First-principles data

compound  case  theory  remark  shortest iridium-iridium bond from adsorbate to surface [Å]
atomic Ir adsorbed on Ir(211) precovered with 7.3 CO per nm²  1.09 nm² cell  rev-vdW-DF2  the layer has a lower arrangement that the search missed  2.54